crystal, symmetry, system, functional, remark, result, observed
ZnCaO2, "Pnma, no. 62", -, LDA, doubtful, orientationally averaged effective hole mass (harmonic average) 1.345 m_0, -
MnYC2 (11-20) surface, "P6_3/mmc, no. 194", 8.4 Å film, r²SCAN, -, magnetic moment 0.56 Bohr magnetons per atom, -
Al5NiLa3, "P31m, no. 157", "neutral Al-site vacancy (6-fold site), 27-atom cell", HLE17, -, DOS within ~0.4 eV of EF 1.069 states/eV per atom, -
PtCoFe2 (1 0 0) surface, "I-4m2, no. 119", 5.4 Å film, BEEF-vdW, -, work function 4.81 eV, -
CoBaGe (1 0 0) surface, "P4/nmm, no. 129", 14.0 Å film, PET-OMat-S (machine-learned potential), -, surface formation energy 0.54 J m⁻², -
double perovskite RuGdSr2O6, -, "neutral Gd on the Sr site, 40-atom cell", r²SCAN, not the ground state, total spin magnetic moment of the cell 46 μB; highest spin magnetic moment among all atomic sites 6.771 μB, -
Ba4Nb2O9, P63/m, "Sr substituting for Ba (site 3 of 3), 1 in 8", GGA-PBEsol, -, ΔE_sub -0.14 eV, -
Zr3Co2PdAl3, P-62m, "(10-10) surface, 6.0 Å film", LDA, doubtful: it includes the strain energy of another functional's geometry, surface formation energy 2.37 J m⁻², -
CoVSi (11-20) surface, "R-3m, no. 166", 5.6 Å film, PBEsol+DMFT, -, highest long-lived on-site d-electron moment in the paramagnetic (PM) phase 1.910 μB; maximum instantaneous local moment of a d shell 2.620 μB; quasi-particle mass in units of the bare band mass 2.512, -
In (0001) surface, "P6_3/m, no. 176", 9.8 Å film, BLYP, doubtful: it includes the strain energy of another functional's geometry, surface formation energy 0.00 J m⁻², In (I4/mmm): mean surface energy = 0.6 J/m²
TaCrCa2O6, "C2/m, no. 12", "neutral Ca-site vacancy, 40-atom cell", r²SCAN, not the ground state, total spin magnetic moment of the cell 10 μB; highest spin magnetic moment among all atomic sites 2.235 μB, -
PdRb3F5, "P4/mbm, no. 127", -, r²SCAN, -, lattice parameter along the a axis 7.409 angstrom; length of lattice vector c 6.420 angstrom, "a = 7.467, c = 6.497 Å (PdRb3F5 type)"
hexagonal Sb2Te, "P-3m1, no. 164", -, rev-vdW-DF2, doubtful, DOS within ~0.4 eV of EF 0.168 states/eV per atom, -
CoMoVTi (1 1 0) surface, "P4mm, no. 99", 4.3 Å film, GGA-PBEsol, -, work function 4.42 eV, -
InAuPd2Sc4, "R-3m, no. 166", "Co substitutional on Pd, 1 in 8", HSE, doubtful, total spin magnetic moment of the cell 1.439 μB, -
Ga4MgBa, "P6/mmm, no. 191", -, LDA, -, DOS within ~0.4 eV of EF 0.473 states/eV per atom, -
SnGaMg6, "P4/mmm, no. 123", "neutral C at an interstitial site, 32-atom cell, from the pure elements", GGA-PBEsol, -, E_f 0.69 eV, -
orthorhombic CuGeO3, -, "Zn substitutional on Cu, 1 in 6", HSE, not the ground state; doubtful: it includes the strain energy of another functional's geometry, ΔE_sub -1.33 eV, -
TiHf2N3, "P2_1/m, no. 11", -, optB86b-vdW, -, DOS within ~0.4 eV of EF 0.356 states/eV per atom, -
alpha-TeO2, P41212, "(100) surface, 9.7 Å film", LDA, doubtful: it includes the strain energy of another functional's geometry, surface formation energy 0.64 J m⁻², -
Pd2LaSb2 (1 0 0) surface, "P4/nmm, no. 129", 7.0 Å film, r²SCAN, -, work function 4.12 eV, -
Pt5Ir4 (1 0 0) surface, "I4/mmm, no. 139", 4.1 Å film, HSE, doubtful: it includes the strain energy of another functional's geometry, surface formation energy 2.32 J m⁻², -
Co2RhSc3 (1 1 0) surface, "P4/mmm, no. 123", 8.8 Å film, HSE, -, magnetic moment 0.22 Bohr magnetons per atom, -
CuAg4, "I4/mmm, no. 139", "Zn substitutional on Ag (next to 8 Ag and 4 Cu), 1 in 20", GGA-PBEsol, -, DOS within ~0.4 eV of EF 0.254 states/eV per atom, -